Computed values

[r2SCAN] Al3AuGa4Sr2 [No. 115]: mean imaginary dielectric constant ε₂ due to interband transitions at wavelengths of 800 to 2500 nm = 27
[r2SCAN] CCdFKO3 [No. 188]: band-gap shift per unit pressure = 19.7 meV/GPa, calculated bandgap volume deformation potential α_V = -0.99 eV, calculated volume deformation potential of the minimum direct band gap = -0.79 eV, B = 50.4 GPa
[r2SCAN+U shifted to the HSE06 gap] Cr3B7O13Br [F-43c]: static refractive index n(0) = 1.77, ε_inf = 3.15, index of refraction n for 589 nm light = 1.79, Abbe no. = 59, photon energy at which the direct absorption coefficient reaches 1 μm⁻¹ = 4.38 eV, calculated E_onset − E_g = 0.04 eV
[r2SCAN] KO5OsSr2 [No. 71]: calculated band gap = 1.32 eV